Calculated properties

reaction Ti(CH3CH(CH2)CH3)CpCl2* → Ti(CH3C(CH2)CH3)CpCl2* + H* on Al-terminated γ-TiAl(110)
functional: rev-vdW-DF2
remark: the barrier may be too low, as DFT didn't follow the whole path; the barrier may be far too high, as the path may not begin at the reactant's lowest pose
C-H bond length in the transition state (breaking bond): 1.74 Å
magnitude of the TS imaginary frequency with the slab atoms held fixed: 541 cm^-1
transition-state net Bader charge of the adsorbate: -1.07 e
zero-point energy contribution to the forward activation barrier: -0.09 eV

5-atom Al cluster on TiN(111) capped by 1 ML NH occupying the N sites of the following layer, lowest form found, unreacted with the surface
functional: r²SCAN+rVV10
remark: this method missed its lab check; an idealized termination
E$_{b}$ = [n E$_{adatom}$/slab − E$_{cluster}$/slab − (n − 1) E$_{slab}$]/n: -0.26 eV
reaction energy for cluster(N) → cluster(N−1) + isolated adatom, all adsorbed: -0.54 eV
E$_{f}$/atom, referenced to the bulk metal: 0.45 eV
E$_{b}$ = (E$_{slab}$ + n E$_{atom}$ − E$_{cluster}$/slab)/n: 3.29 eV
E$_{frag}$ (3 + 2 atoms, fragments adsorbed): -0.19 eV

porous organosilica glass (SiCOH) with Me/Si = 2/3 (simulation cell: Si$_{27}$C$_{18}$O$_{45}$H$_{54}$), reaction Si-O + HCl → Si-Cl + H-O of one molecule with one Si-O bond, at one 1.64 Å bond picked for a low transition state, with the attacked Si bonded to 3 O and 1 C, and the leaving O to 2 Si at an angle of 133° to the bond
functional: rev-vdW-DF2 on r²SCAN+rVV10 geometries
remark: the same calculation in r2SCAN+rVV10 missed its lab check on reaction energies; the glass is a bond-switching model
energy of the product minus that of the free molecule plus the empty glass: 0.07 eV

non-crystalline In–Ga–Zn oxide with [In]:[Ga]:[Zn] = 1:3:6, O atom (bonded to 1 In, 1 Ga and 2 Zn; 3.79 Å from the defect) at interstitial H (charge -1; as H on metal; nearest metals Ga at 1.7 Å, Zn at 1.8 Å, Ga at 2.2 Å, Ga at 2.6 Å and In at 3.5 Å)
functional: DFT (r2SCAN)
remark: such values missed their lab check; a learned potential made the glass; usually not the lowest form at this charge
C_Q (e²qQ/h) of ¹⁷O: 1.74 MHz
quadrupolar asymmetry parameter η$_{Q}$: 0.74

amorphous In-Ga-Zn oxide (In:Ga:Zn = 3:1:2), Zn atom (bonded to 4 O at 1.91 to 1.98 Å), defect-free, quenched sample 7
functional: r²SCAN with semicore states
remark: such values missed their lab check; a learned potential made the glass
C_Q (e²qQ/h) of ⁶⁷Zn: 14.1 MHz

reaction Me-amd* + O* → CH3NC(CH3)NCH2* + OH* on Ru(0001), Me-amd: N,N'-dimethylacetamidinate
functional: harmonic transition-state theory on RPBE//rev-vdW-DF2
log10 k$_{fwd}$ (s⁻¹ per site, unit coverages) at 200 °C: -0.5
log10 k$_{fwd}$ (s⁻¹ per site, unit coverages) at 300 °C: 1.9
log10 k$_{fwd}$ (s⁻¹ per site, unit coverages) at 400 °C: 3.6
common logarithm of the rate constant of the back reaction in s⁻¹ per site, at 300 °C and unit coverages: 4.2

bare (110)-oriented molybdenum surface, Mo atom (in Cl2Mo; bonded to 2 Cl, and to 4 Mo of the surface) of the adsorbed product of the step MoCl3* → MoCl2* + Cl* (earlier: MoCl5 dissociates at its bond to Cl, then the fragment gives Cl to the face), coverage 0.89 per nm²
functional: r²SCAN+rVV10
remark: the product may have lower forms
d$_{min}$(Mo–Cl): 2.40 Å
longest Mo–Cl bond: 2.45 Å
shortest bond length Mo-Mo (to the surface): 2.32 Å
longest bond length Mo-Mo (to the surface): 3.23 Å
height h above the top non-H atom of the adsorbate-free slab: 1.9 Å

clean, unfunctionalized surface of amorphous Al$_{2}$O$_{3}$, reaction MoOCl4 → MoOCl3* + Cl*, 1.11 nm² cell
functional: HSE06-D3(BJ)//r²SCAN+rVV10
remark: r2SCAN+rVV10 missed its lab check on barriers; one patch of a glass that a learned potential made; the adsorbed molecule has a nearly broken bond
transition-state energy relative to the adsorbed state: 1.17 eV